FeRu4Co4Ni in No. 83 by TM (remark: doubtful: it includes the strain energy of another functional's geometry) -> ΔH_mix relative to Fe5Co4Ni (P4/m) and Ru5Co4Ni (P4/m) 64.77 meV atom⁻¹